DFT results

luzonite Ga3AlAs4 (P-43m), Br on As's site, an ordered alloy, in the growth that favours it most, with chemical potentials relative to the elements of -1.56 eV for Br and -0.9 eV for As by r²SCAN with HSE06 band edges (remark: not checked against measurements) => formation energy with Fermi level at valence band top (charge +2) 0.29 eV, formation energy with Fermi level at valence band top (charge 0) 3.08 eV, formation energy with Fermi level in mid gap 1.97 eV
hafnium zirconate (P1̄, #2), substitutional Be impurity at the Zr site, alloy with ordered site occupancies, growth conditions best suited to forming the defect, μ_Be − μ_Be(elemental) = -4.85 eV, μ_Zr − μ_Zr(elemental) = -9.04 eV by r²SCAN with HSE06 band edges (remark: not checked against measurements) => formation energy with Fermi level at valence band top (charge +2) 2.31 eV, formation energy with Fermi level at valence band top (charge +1) 3.04 eV, formation energy with Fermi level at valence band top (charge -2) 6.97 eV, formation energy with Fermi level in mid gap 1.59 eV
gallium aluminum phosphide Ga₃AlP₄ (P4̄3m, #215), substitutional H impurity at the P site, alloy with ordered site occupancies, growth conditions best suited to forming the defect, μ_H − μ_H(elemental) = -0.71 eV, μ_P − μ_P(elemental) = -1.05 eV by r²SCAN with HSE06 band edges (remark: not checked against measurements) => formation energy with Fermi level at valence band top (charge +2) 1.49 eV, formation energy with Fermi level at valence band top (charge +1) 2.56 eV, formation energy with Fermi level at valence band top (charge 0) 3.24 eV, formation energy with Fermi level at valence band top (charge -1) 4.88 eV, formation energy with Fermi level at valence band top (charge -2) 6.68 eV, formation energy with Fermi level in mid gap 3.24 eV
Mg3CdTe4 (P-43m), interstitial B, an ordered alloy, in the growth that favours it most, with chemical potentials relative to the elements of 0 eV for B by r²SCAN+rVV10 with HSE06 band edges (remark: a lower state may be missing; not checked against measurements) => formation energy with Fermi level at valence band top (charge +2) 2.16 eV, formation energy with Fermi level at valence band top (charge +1) 2.91 eV, formation energy with Fermi level at valence band top (charge 0) 4.57 eV, formation energy with Fermi level at valence band top (charge -1) 6.78 eV, formation energy with Fermi level at valence band top (charge -2) 9.53 eV, formation energy with Fermi level in mid gap 4.29 eV
lead zirconate titanate 50/50 (R3m, #160), substitutional vanadium impurity at the Ti site, best-case growth conditions for incorporation, μ_V = -3.65 eV and μ_Ti = -5.26 eV with the elemental standard states as zero by r²SCAN with HSE06 band edges (remark: not checked against measurements) => formation energy with Fermi level at valence band top (charge +1) -1.35 eV, formation energy with Fermi level at valence band top (charge 0) 0.64 eV, formation energy with Fermi level at valence band top (charge -1) 3.15 eV, formation energy with Fermi level at valence band top (charge -2) 6.41 eV, formation energy with Fermi level in mid gap 0.59 eV
YAG (yttrium aluminum garnet), interstitial Cr atom, dopant-favourable growth limit, μ_Cr − μ_Cr(elemental) = 0 eV by r²SCAN with HSE06 band edges (remark: a lower state may be missing; not checked against measurements) => formation energy with Fermi level at valence band top (charge +2) -2.80 eV, formation energy with Fermi level at valence band top (charge +1) 1.72 eV, formation energy with Fermi level at valence band top (charge 0) 7.77 eV
rhombohedral perovskite lanthanum aluminum oxide, substitutional F impurity at the O site, best-case growth conditions for incorporation, μ_F = -5.47 eV and μ_O = -5.45 eV with the elemental standard states as zero by r²SCAN with HSE06 band edges (remark: not checked against measurements) => formation energy with Fermi level at valence band top (charge +1) -3.49 eV, formation energy with Fermi level in mid gap -0.83 eV
rhombohedral YOF (R-3m), Pb on Y's site, in the growth that favours it most, with chemical potentials relative to the elements of -1.39 eV for Pb and -8.27 eV for Y by r²SCAN with HSE06 band edges (remark: not checked against measurements) => formation energy with Fermi level at valence band top (charge +1) -0.96 eV, formation energy with Fermi level at valence band top (charge -1) 3.70 eV, formation energy with Fermi level in mid gap 0.38 eV
hafnium dioxide (P4₂/nmc, #137), interstitial C atom, dopant-favourable growth limit, μ_C − μ_C(elemental) = 0 eV by r²SCAN with HSE06 band edges (remark: a lower state may be missing; not checked against measurements) => formation energy with Fermi level at valence band top (charge -1) 10.03 eV
Al8SbAs7 (F-43m), Fe on Al's site, an ordered alloy, on the 16e site with 3 As + 1 Sb neighbours at a mean 2.49 Å, in the growth that favours it most, with chemical potentials relative to the elements of -0.07 eV for Fe and -0.54 eV for Al by r²SCAN with HSE06 band edges (remark: not checked against measurements) => formation energy with Fermi level at valence band top (charge 0) 1.41 eV, formation energy with Fermi level at valence band top (charge -1) 2.57 eV, formation energy with Fermi level at valence band top (charge -2) 4.77 eV, formation energy with Fermi level in mid gap 1.41 eV
Ge₄S₃Se (P1̄, #2), substitutional Sr impurity at the Ge site, ordered alloy phase, Wyckoff 2i, CN = 3 (S), d_avg = 2.44 Å, growth giving the lowest defect E_f, element-referenced chemical potentials Sr: -4.66 eV, Ge: 0 eV by r²SCAN+rVV10 with HSE06 band edges (remark: not checked against measurements) => formation energy with Fermi level at valence band top (charge 0) 0.68 eV, formation energy with Fermi level in mid gap 0.68 eV
magnesium zinc selenide MgZn₇Se₈ (F4̄3m, #216), substitutional Al impurity at the Mg site, alloy with ordered site occupancies, growth conditions best suited to forming the defect, μ_Al − μ_Al(elemental) = -0.07 eV, μ_Mg − μ_Mg(elemental) = -1.24 eV by r²SCAN with HSE06 band edges (remark: not checked against measurements) => formation energy with Fermi level at valence band top (charge +1) -1.83 eV, formation energy with Fermi level in mid gap -0.58 eV
BiSbTe3 (P2/m), Mn on Bi's site, an ordered alloy, in the growth that favours it most, with chemical potentials relative to the elements of -1.18 eV for Mn and -0.55 eV for Bi by r²SCAN+rVV10 with HSE06 band edges (remark: an unsure finite-size correction; not checked against measurements) => formation energy with Fermi level at valence band top (charge -1) 0.37 eV, formation energy with Fermi level in mid gap 0.07 eV
galena (PbS) (Fm-3m), interstitial Al, in the growth that favours it most, with chemical potentials relative to the elements of -1.29 eV for Al by r²SCAN+rVV10 with HSE06 band edges (remark: a lower state may be missing; not checked against measurements) => formation energy with Fermi level at valence band top (charge +3) -0.02 eV, formation energy with Fermi level in mid gap 1.19 eV
wurtzite InN (P63mc), Pt on In's site, with chemical potentials relative to the elements of -1.88 eV for Pt and 0 eV for In by r²SCAN with HSE06 band edges (remark: an unsure finite-size correction; a lower state may be missing; not checked against measurements) => formation energy with Fermi level at valence band top (charge +3) 3.97 eV, formation energy with Fermi level at valence band top (charge +2) 4.36 eV, formation energy with Fermi level in mid gap 4.99 eV
ZnTe (F-43m), interstitial P, in the growth that favours it most, with chemical potentials relative to the elements of 0 eV for P by r²SCAN+rVV10 with HSE06 band edges (remark: a lower state may be missing; not checked against measurements) => formation energy with Fermi level at valence band top (charge +2) 2.40 eV
α-gallia (R3̄c, #167), substitutional S impurity at the O site, using elemental reference phases for the atomic chemical potentials by HSE (remark: an unsure finite-size correction; not checked against measurements) => formation energy with Fermi level at valence band top (charge +6) -6.12 eV
orthorhombic perovskite lead zirconium oxide (Pbam, #55), substitutional Au impurity at the Pb site, Wyckoff site 4h, coordinated by 8 O at an average distance of 2.73 Å, under the growth conditions most favorable for the defect, Δμ_Au = 0 eV and Δμ_Pb = -1.39 eV relative to the elements by r²SCAN with HSE06 band edges (remark: not checked against measurements) => formation energy with Fermi level at valence band top (charge +3) -0.01 eV, formation energy with Fermi level at valence band top (charge +1) 0.98 eV, formation energy with Fermi level at valence band top (charge 0) 2.63 eV, formation energy with Fermi level at valence band top (charge -1) 3.56 eV, formation energy with Fermi level at valence band top (charge -2) 6.58 eV, formation energy with Fermi level at valence band top (charge -3) 8.76 eV
aluminium antimonide, substitutional K impurity at the Al site, best-case growth conditions for incorporation, μ_K = -1.21 eV and μ_Al = -0.43 eV with the elemental standard states as zero by r²SCAN+rVV10 with HSE06 band edges + a polaron self-interaction correction (remark: not converged with the cell's size; not checked against measurements) => formation energy with Fermi level at valence band top (charge -1) 3.96 eV, formation energy with Fermi level in mid gap 3.08 eV
indium aluminum phosphide InAlP₂ (P4̄m2, #115), substitutional Sb impurity at the P site, using elemental reference phases for the atomic chemical potentials by HSE (remark: not converged with the cell's size; not checked against measurements) => formation energy with Fermi level at valence band top (charge +1) 0.99 eV
indium aluminum phosphide InAl₃P₄ (P4̄3m, #215), substitutional S impurity at the P site, alloy with ordered site occupancies, growth conditions best suited to forming the defect, μ_S − μ_S(elemental) = -1.44 eV, μ_P − μ_P(elemental) = -0.55 eV by r²SCAN with HSE06 band edges (remark: not checked against measurements) => formation energy with Fermi level at valence band top (charge +1) -0.91 eV, formation energy with Fermi level at valence band top (charge -1) 4.25 eV, formation energy with Fermi level in mid gap 0.29 eV
wurtzite cadmium(II) selenide, interstitial Au atom, dopant-favourable growth limit, μ_Au − μ_Au(elemental) = 0 eV by r²SCAN+rVV10 with HSE06 band edges (remark: a lower state may be missing; not checked against measurements) => formation energy with Fermi level at valence band top (charge +1) 0.23 eV, formation energy with Fermi level in mid gap 1.02 eV
Al₇BN₈ (Cm, #8), substitutional Mn impurity at the Al site, at the 4b lattice site of an ordered alloy, with 4 nitrogen neighbours averaging 1.90 Å from the site, atoms exchanged with the pure elemental phases by HSE (remark: a hybrid suits this metal reservoir poorly; not checked against measurements) => formation energy with Fermi level at valence band top (charge -2) 9.78 eV
zircon-type ZrSiO₄, substitutional Ru impurity at the Si site, best-case growth conditions for incorporation, μ_Ru = -1.39 eV and μ_Si = -7.11 eV with the elemental standard states as zero by r²SCAN with HSE06 band edges (remark: not checked against measurements) => formation energy with Fermi level at valence band top (charge +3) -1.48 eV, formation energy with Fermi level at valence band top (charge +2) -1.18 eV, formation energy with Fermi level at valence band top (charge +1) 0.46 eV, formation energy with Fermi level at valence band top (charge 0) 3.10 eV, formation energy with Fermi level at valence band top (charge -1) 6.93 eV, formation energy with Fermi level at valence band top (charge -2) 12.02 eV
ferroelectric lithium metatantalate, substitutional Nb impurity at the Li site, best-case growth conditions for incorporation, μ_Nb = -0.27 eV and μ_Li = -1.76 eV with the elemental standard states as zero by r²SCAN with HSE06 band edges (remark: an unsure finite-size correction; not checked against measurements) => formation energy with Fermi level at valence band top (charge +4) -14.87 eV, formation energy with Fermi level in mid gap -3.99 eV
rocksalt lead(II) selenide, substitutional Y impurity at the Pb site, best-case growth conditions for incorporation, μ_Y = -3.49 eV and μ_Pb = 0 eV with the elemental standard states as zero by r²SCAN+rVV10 with HSE06 band edges + a hydrogenic model with r²SCAN's band mass (remark: not checked against measurements) => formation energy with Fermi level at valence band top (charge 0) 0.06 eV
Bi₃SbTe₆ (R3̄m, #166), interstitial Mg atom, ordered alloy, at the chemical-potential limit that minimizes the defect formation energy, μ_Mg = -1.83 eV referenced to the element by r²SCAN+rVV10 with HSE06 band edges + a hydrogenic model with r²SCAN's band mass (remark: a lower state may be missing; not checked against measurements) => formation energy with Fermi level at valence band top (charge +1) 0.79 eV, formation energy with Fermi level at valence band top (charge 0) 1.49 eV
c-boron nitride, substitutional Ir impurity at the B site, best-case growth conditions for incorporation, μ_Ir = 0 eV and μ_B = -1.6 eV with the elemental standard states as zero by r²SCAN with HSE06 band edges (remark: not converged with the cell's size; an unsure finite-size correction; not checked against measurements) => formation energy with Fermi level at valence band top (charge +2) 6.76 eV, formation energy with Fermi level at valence band top (charge -3) 27.75 eV
zincblende GeSi (F4̄3m, #216), substitutional Sc impurity at the Si site, best-case growth conditions for incorporation, μ_Sc = -1.79 eV and μ_Si = 0 eV with the elemental standard states as zero by r²SCAN with HSE06 band edges (remark: not converged with the cell's size; not checked against measurements) => formation energy with Fermi level at valence band top (charge +1) 3.29 eV
magnesium zinc selenide MgZn₃Se₄ (P4̄3m, #215), substitutional N impurity at the Se site, alloy with ordered site occupancies, growth conditions best suited to forming the defect, μ_N − μ_N(elemental) = -1.03 eV, μ_Se − μ_Se(elemental) = -1.7 eV by r²SCAN with HSE06 band edges (remark: not checked against measurements) => formation energy with Fermi level at valence band top (charge +2) 3.16 eV, formation energy with Fermi level at valence band top (charge +1) 3.01 eV, formation energy with Fermi level at valence band top (charge -1) 3.14 eV, formation energy with Fermi level in mid gap 1.82 eV
orthorhombic antimony(III) selenide, substitutional Si impurity at the Se site, 4c Wyckoff site, 3-fold coordinated by antimony at 2.87 Å on average, optimal growth conditions for incorporation, silicon and selenium chemical potentials of -0.54 and -0.48 eV relative to the pure elements by r²SCAN+rVV10 with HSE06 band edges (remark: not checked against measurements) => formation energy with Fermi level at valence band top (charge +4) -0.33 eV, formation energy with Fermi level at valence band top (charge +3) 0.52 eV, formation energy with Fermi level at valence band top (charge +2) 0.66 eV, formation energy with Fermi level at valence band top (charge +1) 1.70 eV, formation energy with Fermi level at valence band top (charge 0) 2.03 eV, formation energy with Fermi level at valence band top (charge -1) 3.28 eV
cristobalite-like germanium(IV) selenide (I4̄2d, #122), interstitial Ti atom, dopant-favourable growth limit, μ_Ti − μ_Ti(elemental) = -3.09 eV by r²SCAN+rVV10 with HSE06 band edges (remark: a lower state may be missing; not checked against measurements) => formation energy with Fermi level at valence band top (charge -4) 11.13 eV, formation energy with Fermi level in mid gap 2.75 eV